At the SevenNet-0 (machine-learned potential) level, galena (lead sulfide) [#225] shows a maximum zone-centre vibrational frequency of the computational cell of 232.9 cm^-1. At the MACE-MPA-0 (machine-learned potential) level, iron (Fe) [#139] (under biaxial strain of +1.6% in the (001) plane) shows a maximum zone-centre vibrational frequency of the computational cell of 113.3 cm^-1. At the MACE-MPA-0 (machine-learned potential) level, CaPb2 [#194] (remark: doubtful) shows a maximum zone-centre vibrational frequency of the computational cell of 188.5 cm^-1. According to PET-MAD-S 1.6 (machine-learned potential), ZrTaGe2 [Immm] has a maximum zone-centre vibrational frequency of the computational cell of 263.2 cm^-1. According to GGA-PBEsol, cubic barium titanate [#221] has a maximum zone-centre vibrational frequency of the computational cell of 737.6 cm^-1. At the LDA level, magnesium oxide (MgO) shows a maximum zone-centre vibrational frequency of the computational cell of 573.2 cm^-1. At the LDA level, a sheet of CdO (+2.4% biaxial strain in its plane) shows a maximum zone-centre vibrational frequency of the computational cell of 429.6 cm^-1. At the r2SCAN+rVV10 level, magnesium chloride (MgCl2) [#12] (in the CoCl2 lattice) shows a maximum zone-centre vibrational frequency of the computational cell of 383.6 cm^-1.